Computed values

At the HSE level, Au2HfPd3 [Cmmm, orthorhombic] shows a density of states within about 0.2 eV of the Fermi level of 0.265 states/eV per atom. According to HISS, HgNa2SiTe4 [I-42m, tetragonal] (remark: without LO-TO splitting) has a highest zone-center phonon frequency of 390 cm⁻¹. At the PBEsol+D3 level, AsIn3S4Zn [P1, triclinic] shows a formation energy of -0.62 eV per atom. According to HSE, InP (applied [001]–[110] shear of +3.6%) has a computed band gap of 1.23 eV. When unstrained InP (cubic (-43m), F-43m) is measured, the band gap is 1.35 eV. At the GGA-PBEsol level, CuHg2BS4 [I-4] shows a shear modulus (Hill average) of 29.49 GPa, a Young's modulus (Hill average) of 79.21 GPa, an elastic constant C11 of 114.9 GPa, an elastic constant C12 of 73.05 GPa and an elastic constant C13 of 70.85 GPa. According to MACE-MPA-0 (machine-learned potential), Ca5O6V [C2/m, monoclinic] ([010] axis strained uniaxially by -1%) (remark: not the ground state; without LO-TO splitting) has a highest zone-center phonon frequency of 438 cm⁻¹. According to GGA-PBEsol, As4Ga5P [I-4m2, tetragonal] has an elastic constant C13 of 51.23 GPa, an elastic constant C33 of 113.9 GPa, an elastic constant C44 of 56.91 GPa, a Poisson's ratio (Hill average) of 0.242, a Vickers hardness (empirical estimate) of 6.801 GPa and a longitudinal speed of sound in a polycrystal of 5.092 km/s. At the HSE12s level, ScW [P4/nmm, tetragonal] shows a volume of 19.8 Å³ per atom.